1. BeS₃SeZn₃ (R3m): SevenNet-l3i5 (machine-learned potential) formation energy per atom -0.79 eV per atom